Simulation summary

According to PBE+D3, CuAu-ordered GaP0.5As0.5 ((001)-plane biaxial strain: -1.6%) has a cell volume per atom of 22 Å³ per atom.
At the r2SCAN level, rock-salt NaBr (space group Fm-3m) (at 4.5 GPa) shows a lattice parameter along the a axis of 5.658 angstrom, a calculated density of 3.774 g/cc, a mean nearest-neighbor separation of 2.829 angstrom, a distance from sodium to the closest atom in its first coordination shell of 2.829 angstrom, a maximum first-shell Na–neighbour separation r_max of 2.829 angstrom and a relative change in volume ΔV/V0 of -13.24 %. Experiment gives NaBr (Fm-3m) at ambient pressure a = 5.97 Å. Experiment gives NaBr (NaCl structure, Fm-3m) at ambient pressure a density of 3.2 g/cm³.
At the r2SCAN level, CuInC2O6 (space group R-3, rhombohedral) (remark: doubtful: it includes the strain energy of another functional's geometry) shows an E_f of -1.4 eV/atom.
According to PET-OMAD-S (machine-learned potential), cubic titanium(IV) sulfide (space group Fd-3m, cubic) (pressurized to 2 GPa) (remark: without LO-TO splitting) has a highest optical phonon frequency at Γ of 380 1/cm.
According to CHGNet 0.3.0 (machine-learned potential), Ni2PdIn3 (space group Cmmm, orthorhombic) ((001)-plane biaxial strain: +3%) has a cell volume per atom of 19 Å³ per atom.
At the HSE03 level, Sc4AlBN6 (space group P3m1) shows a calculated band gap of 2.8 eV.
According to r2SCAN, MgZnHfSnO6 (space group R3) (+1.2% uniaxial strain along [0001]) has a mean transverse normal strain of -0.304 %.
According to PBEsol, In2Ga3Al3N8 (space group Pm, monoclinic) has a hole effective mass (harmonic mean over directions) of 0.607 m₀.
At the HSE03 level, YLuAl6O12 (space group P1) shows a calculated band gap of 5.4 eV.
According to rev-vdW-DF2, Pb2BiTaO6 (space group Pmm2) has a cell volume per atom of 17 Å³ per atom.
At the PBE level, PbAu2ZrSe4 (space group Imm2, orthorhombic) shows a cell volume per atom of 27 Å³ per atom.
At the PET-OMAD-S+D3(BJ) (machine-learned potential) level, spinel magnesium orthosilicate (-1% axial strain in the [001] direction) shows a ΔE vs. the undeformed cell of 0.778 meV/atom and a stress along the uniaxial loading direction (positive for tension) of -2.723 GPa.